ScRhSb [Pnma] by r2SCAN -> electron occupation of the 5p subshell per antimony atom 3.6, Sb 5p-band center vs. E_F (occupied states) -3.96 eV
La2AuO4 [I4/mmm] by r2SCAN -> electron occupation of the 5d subshell per lanthanum atom 1.2, La 5d-band center vs. E_F (occupied states) -3.50 eV, electron occupation of the 4f subshell per lanthanum atom 0.2, La 4f-band center vs. E_F (occupied states) -2.59 eV, electron occupation of the 5d subshell per gold atom 9.1, Au 5d-band center vs. E_F (occupied states) -4.40 eV
Pd5Bi2 [Cccm] by r2SCAN -> electron occupation of the 4d subshell per palladium atom 9.4, Pd 4d-band center vs. E_F (occupied states) -2.73 eV, electron occupation of the 6s subshell per bismuth atom 1.8, Bi 6s-band center vs. E_F (occupied states) -11.22 eV, electron occupation of the 6p subshell per bismuth atom 3.0, Bi 6p-band center vs. E_F (occupied states) -3.99 eV
Ba₅InTe₆ [C2/m] by r2SCAN+rVV10 -> electron occupation of the 5p subshell per barium atom 6.0, VBM-referenced center of mass of the occupied Ba 5p partial DOS -13.21 eV, electron occupation of the 5s subshell per indium atom 1.5, VBM-referenced center of mass of the occupied In 5s partial DOS -3.93 eV, electron occupation of the 5p subshell per indium atom 1.4, electron occupation of the 5s subshell per tellurium atom 1.8
CaRu₄P₁₂ skutterudite by r2SCAN -> electron occupation of the 4d subshell per ruthenium atom 7.5, Ru 4d-band center vs. E_F (occupied states) -2.10 eV, electron occupation of the 3p subshell per phosphorus atom 3.4, P 3p-band center vs. E_F (occupied states) -3.69 eV
Ca2LaSiN [P4/mmm] by r2SCAN -> electron occupation of the 5d subshell per lanthanum atom 2.0, La 5d-band center vs. E_F (occupied states) -2.14 eV, electron occupation of the 4f subshell per lanthanum atom 0.2, La 4f-band center vs. E_F (occupied states) -1.72 eV, electron occupation of the 3p subshell per silicon atom 3.7, Si 3p-band center vs. E_F (occupied states) -1.34 eV
Cs₂SrYbAs₂ [P4̄m2] by r2SCAN+rVV10 -> electron occupation of the 5p subshell per cesium atom 5.9, VBM-referenced center of mass of the occupied Cs 5p partial DOS -10.90 eV, electron occupation of the 5d subshell per ytterbium atom 1.5, electron occupation of the 4f subshell per ytterbium atom 13.9, VBM-referenced center of mass of the occupied Yb 4f partial DOS -0.04 eV, electron occupation of the 4s subshell per arsenic atom 1.6
Cu₃Mn(PO₄)₄ [Pm] by r2SCAN+U -> electron occupation of the 3d subshell per copper atom 9.0, VBM-referenced center of mass of the occupied Cu 3d partial DOS -4.20 eV, electron occupation of the 3d subshell per manganese atom 4.8, VBM-referenced center of mass of the occupied Mn 3d partial DOS -4.29 eV, electron occupation of the 3p subshell per phosphorus atom 1.0, VBM-referenced center of mass of the occupied P 3p partial DOS -5.31 eV
Ba₂MgIn₃Ge₄ [P4̄m2] by r2SCAN -> electron occupation of the 5p subshell per barium atom 6.0, Ba 5p-band center vs. E_F (occupied states) -14.45 eV, electron occupation of the 5s subshell per indium atom 1.2, In 5s-band center vs. E_F (occupied states) -6.26 eV, electron occupation of the 5p subshell per indium atom 2.1, In 5p-band center vs. E_F (occupied states) -4.19 eV
Cs2OsCl4F2 [I4/mmm] by r2SCAN+rVV10 -> electron occupation of the 5p subshell per cesium atom 6.0, VBM-referenced center of mass of the occupied Cs 5p partial DOS -7.67 eV, electron occupation of the 5d subshell per osmium atom 5.8, VBM-referenced center of mass of the occupied Os 5d partial DOS -3.66 eV, electron occupation of the 3p subshell per chlorine atom 5.5, VBM-referenced center of mass of the occupied Cl 3p partial DOS -3.31 eV
Ca₃CuRhO₆ [C2/c] by r2SCAN -> electron occupation of the 3d subshell per copper atom 9.2, VBM-referenced center of mass of the occupied Cu 3d partial DOS -2.84 eV, electron occupation of the 4d subshell per rhodium atom 7.0, VBM-referenced center of mass of the occupied Rh 4d partial DOS -3.52 eV, electron occupation of the 2p subshell per oxygen atom 5.2, VBM-referenced center of mass of the occupied O 2p partial DOS -3.28 eV
Ca₆Mg₃In [P2₁/m] by r2SCAN -> electron occupation of the 5s subshell per indium atom 1.7, In 5s-band center vs. E_F (occupied states) -5.12 eV, electron occupation of the 5p subshell per indium atom 3.7, In 5p-band center vs. E_F (occupied states) -1.15 eV
ScZrPdIn [P4mm] by r2SCAN -> electron occupation of the 3d subshell per scandium atom 1.8, Sc 3d-band center vs. E_F (occupied states) -2.21 eV, electron occupation of the 4d subshell per zirconium atom 3.0, Zr 4d-band center vs. E_F (occupied states) -1.79 eV, electron occupation of the 4d subshell per palladium atom 9.2, Pd 4d-band center vs. E_F (occupied states) -3.76 eV
C₁₀H₁₀BiN₁₁ [Cmc2₁] by r2SCAN+rVV10 -> electron occupation of the 2p subshell per nitrogen atom 3.3, VBM-referenced center of mass of the occupied N 2p partial DOS -4.39 eV, electron occupation of the 1s subshell per hydrogen atom 0.7, VBM-referenced center of mass of the occupied H 1s partial DOS -6.24 eV
LaCu₂Sn [Pmmn] by r2SCAN -> electron occupation of the 5d subshell per lanthanum atom 2.3, La 5d-band center vs. E_F (occupied states) -2.14 eV, electron occupation of the 4f subshell per lanthanum atom 0.2, La 4f-band center vs. E_F (occupied states) -1.90 eV, electron occupation of the 3d subshell per copper atom 9.7, Cu 3d-band center vs. E_F (occupied states) -3.28 eV
TaV₃Se₈ [R3̄m] by r2SCAN+rVV10 -> electron occupation of the 5d subshell per tantalum atom 3.7, electron occupation of the 3d subshell per vanadium atom 3.7, V 3d-band center vs. E_F (occupied states) -2.31 eV, electron occupation of the 4p subshell per selenium atom 4.4, Se 4p-band center vs. E_F (occupied states) -3.23 eV
CaMg8Zn4 [I4/mmm] by r2SCAN -> electron occupation of the 3d subshell per zinc atom 10, Zn 3d-band center vs. E_F (occupied states) -7.54 eV
Ni₉CuGe₂ [P4/mmm] by r2SCAN -> electron occupation of the 4p subshell per germanium atom 3.1, Ge 4p-band center vs. E_F (occupied states) -4.97 eV
Ta₅Ga₃B [P6₃/mcm] by r2SCAN -> electron occupation of the 5d subshell per tantalum atom 4.0, Ta 5d-band center vs. E_F (occupied states) -2.52 eV, electron occupation of the 4s subshell per gallium atom 1.0, Ga 4s-band center vs. E_F (occupied states) -7.23 eV, electron occupation of the 4p subshell per gallium atom 2.4, Ga 4p-band center vs. E_F (occupied states) -3.08 eV
LaCoAl6 [P4/mmm] by r2SCAN -> electron occupation of the 3p subshell per aluminum atom 2.1, Al 3p-band center vs. E_F (occupied states) -3.19 eV
La₂PtGa [P2₁/m] by r2SCAN -> electron occupation of the 5d subshell per lanthanum atom 2.1, La 5d-band center vs. E_F (occupied states) -2.05 eV, electron occupation of the 4f subshell per lanthanum atom 0.2, La 4f-band center vs. E_F (occupied states) -1.76 eV, electron occupation of the 5d subshell per platinum atom 8.9, Pt 5d-band center vs. E_F (occupied states) -3.42 eV
Rb₂Pu₂SnSe₆ [C2/m] by r2SCAN+rVV10 -> electron occupation of the 4p subshell per rubidium atom 6.0, Rb 4p-band center vs. E_F (occupied states) -11.52 eV, electron occupation of the 6d subshell per plutonium atom 2.0, electron occupation of the 5f subshell per plutonium atom 5.3, Pu 5f-band center vs. E_F (occupied states) -0.81 eV, electron occupation of the 5s subshell per tin atom 1.3
shandite-type Pd₃Pb₂S₂ by r2SCAN -> electron occupation of the 4d subshell per palladium atom 9.2, Pd 4d-band center vs. E_F (occupied states) -3.02 eV, electron occupation of the 6s subshell per lead atom 1.8, Pb 6s-band center vs. E_F (occupied states) -8.20 eV, electron occupation of the 6p subshell per lead atom 1.9, Pb 6p-band center vs. E_F (occupied states) -3.32 eV
Y₃Ru₂Rh [P4/mmm] by r2SCAN -> electron occupation of the 4d subshell per yttrium atom 2.0, Y 4d-band center vs. E_F (occupied states) -1.95 eV, electron occupation of the 4d subshell per ruthenium atom 7.5, Ru 4d-band center vs. E_F (occupied states) -1.44 eV, electron occupation of the 4d subshell per rhodium atom 8.5, Rh 4d-band center vs. E_F (occupied states) -2.20 eV
Pt2Si [I4/mmm] by r2SCAN -> electron occupation of the 5d subshell per platinum atom 9.0, Pt 5d-band center vs. E_F (occupied states) -4.43 eV, electron occupation of the 3p subshell per silicon atom 2.8, Si 3p-band center vs. E_F (occupied states) -5.72 eV
rhombohedral K₂LiAlF₆ [R3̄m] by r2SCAN -> electron occupation of the 3p subshell per potassium atom 6.0, VBM-referenced center of mass of the occupied K 3p partial DOS -9.25 eV, electron occupation of the 3p subshell per aluminum atom 0.5, VBM-referenced center of mass of the occupied Al 3p partial DOS -2.81 eV, electron occupation of the 2p subshell per fluorine atom 5.8, VBM-referenced center of mass of the occupied F 2p partial DOS -1.45 eV
PdPt₆Ge [Fmmm] by r2SCAN -> electron occupation of the 4d subshell per palladium atom 9.2, Pd 4d-band center vs. E_F (occupied states) -3.09 eV, electron occupation of the 5d subshell per platinum atom 9.0, Pt 5d-band center vs. E_F (occupied states) -3.29 eV, electron occupation of the 4s subshell per germanium atom 1.5, Ge 4s-band center vs. E_F (occupied states) -9.21 eV
TiTaFeIr [F4̄3m] by r2SCAN -> electron occupation of the 3d subshell per titanium atom 2.8, Ti 3d-band center vs. E_F (occupied states) -2.66 eV, electron occupation of the 5d subshell per tantalum atom 4.0, Ta 5d-band center vs. E_F (occupied states) -3.32 eV, electron occupation of the 3d subshell per iron atom 6.9, Fe 3d-band center vs. E_F (occupied states) -2.21 eV
MnPd₂Pt₈ [C2/m] by r2SCAN -> electron occupation of the 3d subshell per manganese atom 5.5, Mn 3d-band center vs. E_F (occupied states) -2.83 eV, electron occupation of the 4d subshell per palladium atom 9.2, Pd 4d-band center vs. E_F (occupied states) -2.77 eV, electron occupation of the 5d subshell per platinum atom 8.9, Pt 5d-band center vs. E_F (occupied states) -3.35 eV
K₄CuZn₃F₁₂ [I4/mmm] by r2SCAN+U -> electron occupation of the 3p subshell per potassium atom 6.0, VBM-referenced center of mass of the occupied K 3p partial DOS -11.37 eV, electron occupation of the 3d subshell per copper atom 9.1, VBM-referenced center of mass of the occupied Cu 3d partial DOS -3.52 eV, electron occupation of the 3d subshell per zinc atom 10, VBM-referenced center of mass of the occupied Zn 3d partial DOS -3.92 eV
Sc₅AuGa₂ [I4/mcm] by r2SCAN -> electron occupation of the 3d subshell per scandium atom 1.8, Sc 3d-band center vs. E_F (occupied states) -1.43 eV, electron occupation of the 5d subshell per gold atom 9.5, Au 5d-band center vs. E_F (occupied states) -5.01 eV, electron occupation of the 4s subshell per gallium atom 1.2, Ga 4s-band center vs. E_F (occupied states) -6.54 eV
La₂MgZn₄Ga₃ [P4̄m2] by r2SCAN -> electron occupation of the 4s subshell per gallium atom 1.4, Ga 4s-band center vs. E_F (occupied states) -6.40 eV, electron occupation of the 4p subshell per gallium atom 3.0, Ga 4p-band center vs. E_F (occupied states) -2.31 eV